Computed values

Within DFT-PBE, a neutral As vacancy (site 1 of 5) in Ga4Al2As5Sb in P3m1 (36-atom cell, from the pure elements) is found to have a formation enthalpy of 3.08 eV. Sc2InN3 in I4/mmm was studied in DFT-PBE, where its lattice constant a equals 3.236 Å, its c-axis length equals 13.83 Å, its calculated density equals 5.657 g/cm³, its ⟨dNN⟩ equals 2.238 Å and its shortest interatomic distance equals 2.213 Å. Within DFT-PBEsol, ThCr2Si2-type Pd2BaAs2(100) surface (8.9 Å film) is found to have a workfunction of 3.78 eV. Within DFT (LDA), a sheet of zirconium ditelluride (ZrTe2) in P-3m1, no. 164 (5 layers) is found to have a D(E) averaged from about 0.2 eV below to about 0.2 eV above EF of 0.329 states/eV per atom. Ga3PAs2(100) surface in Imm2, no. 44 (8.0 Å film) was studied in DFT-PBE, where its ⟨dNN⟩ equals 2.399 Å, its slab thickness between the outermost nuclei equals 6.581 Å and its shortest interatomic distance equals 2.351 Å. Within revTPSS, Tl-site Zn (Zn_{Tl}) in TlSbO2 in P4mm, no. 99 (under -2.25% of biaxial strain in the (001) plane (on the ordered crystal's own axes), 25% Zn) is found to have a net spin magnetization integrated over the cell of 0.904 μ_B and a maximum site-projected spin moment of 0.141 μ_B. A sheet of WMoSe3Te in Pmc21 (1 layer) was studied in PBE+D3(BJ), where its ⟨dNN⟩ equals 2.563 Å, its vertical distance between the top and bottom atoms equals 3.571 Å, its lattice constant a equals 3.343 Å and its b lattice parameter equals 5.771 Å. A neutral Mg interstitial in MgZnSSe in P3m1 (48-atom cell) was studied in DFT-PBEsol, where its net spin magnetization integrated over the cell equals 0.090 μ_B and its maximum site-projected spin moment equals 0.021 μ_B.